LDA gives a nanosheet of BN (P$\bar{6}$m2, No. 187) (3-layer slab) a CBM depth below vacuum of 1.73 eV. In the lab, BN (cubic, F-43m) shows an electron affinity of -0.3 eV.
HSE06 predicts that the (11-20) surface of Hg2SeTe (P3m1) (6.9 Å film) has a CBM depth below vacuum of 4.23 eV.
r2SCAN gives the (100) face of theta-Al$_2$O$_3$ (slab thickness = 5.8 Å) a CBM depth below vacuum of 2.14 eV. Experiment gives Al2O3 (phase not stated) an electron affinity of 1.92 eV.
PBE+D3 predicts that the (100) face of SnMg$_2$SiN$_4$ (I$\bar{4}$, No. 82) (slab thickness = 9.4 Å) has a CBM depth below vacuum of 4.80 eV.
HSE06 gives the (11$\bar{2}$0) face of Ca$_4$Sb$_2$Se (P$\bar{6}$m2, No. 187) (slab thickness = 12.4 Å) a CBM depth below vacuum of 2.46 eV.
PBEsol predicts that the (11$\bar{2}$0) face of Al$_2$CS (R3m, No. 160) (slab thickness = 3.4 Å) has a CBM depth below vacuum of 3.05 eV.
r2SCAN gives the (11$\bar{2}$0) face of CdHgSTe (P3m1, No. 156) (slab thickness = 6.6 Å) a CBM depth below vacuum of 4.12 eV.
PBE predicts that the (11$\bar{2}$0) face of HgCd$_2$S$_2$Se (P3m1, No. 156) (slab thickness = 4.3 Å) has a CBM depth below vacuum of 4.09 eV.
r2SCAN predicts that the (11$\bar{2}$0) face of ZnHgSeTe (P3m1, No. 156) (slab thickness = 8.5 Å) has a CBM depth below vacuum of 3.96 eV.
PBEsol gives the (10-10) surface of PtTe2 (P-3m1) (3.5 Å film) a CBM depth below vacuum of 4.28 eV.
PBE+D3(BJ) predicts that the (11$\bar{2}$0) face of AlGaP$_2$ (R3m, No. 160) (slab thickness = 3.9 Å) has a CBM depth below vacuum of 3.75 eV.
LDA predicts that a nanosheet of GeSb$_2$Se$_2$Te$_2$ (R3m, No. 160) (1 monolayer) (remark: doubtful) has a CBM depth below vacuum of 5.06 eV.
rev-vdW-DF2 predicts that the (010) face of GeSiO$_4$ (Cmmm, No. 65) (slab thickness = 12.4 Å) has a CBM depth below vacuum of 5.90 eV.
r2SCAN predicts that a slab cut parallel to the (111) plane of SrF$_2$ (thickness ≈ 10 Å) has a CBM depth below vacuum of 0.99 eV.
PBEsol predicts that the (11$\bar{2}$0) face of HgCdTe$_2$ (P3m1, No. 156) (slab thickness = 9.2 Å) has a CBM depth below vacuum of 4.07 eV.
PBEsol gives the (100) face of GaPO$_4$ (I$\bar{4}$, No. 82) (slab thickness = 9.9 Å) a CBM depth below vacuum of 5.27 eV.
revPBE gives the (010) face of GaAl$_2$In$_3$P$_3$As$_3$ (Cm, No. 8) (slab thickness = 18.4 Å) a CBM depth below vacuum of 3.88 eV.
PBE0@PBE gives the (010) face of Zn$_2$SSe (Pmc2$_1$, No. 26) (slab thickness = 13.7 Å) a CBM depth below vacuum of 3.42 eV.
HSE06@PBE gives the (11$\bar{2}$0) face of CuPt-ordered AlGaAs$_2$ (slab thickness = 10.1 Å) a CBM depth below vacuum of 4.14 eV.
SCAN gives a nanosheet of 4H-SnS$_2$ (1 monolayer) a CBM depth below vacuum of 5.21 eV. In the lab, SnS2 (P-3m1) shows an electron affinity of 4.16 eV (single crystal, 300 K, slight surface contamination, possible band bending, XPS and IPES).
LAK predicts that the (100) face of LiC (Immm, No. 71) (slab thickness = 10.9 Å) has a CBM depth below vacuum of 2.48 eV.
PBEsol predicts that the (11$\bar{2}$0) face of AlGa$_2$InSb$_4$ (P3m1, No. 156) (slab thickness = 4.4 Å) has a CBM depth below vacuum of 3.84 eV.
PBEsol gives the (001) surface of MgHf2O5 (Cmcm) (10.4 Å film) a CBM depth below vacuum of 1.80 eV.
PBE predicts that a sheet of In3GaS4 (remark: doubtful) has a CBM depth below vacuum of 4.27 eV.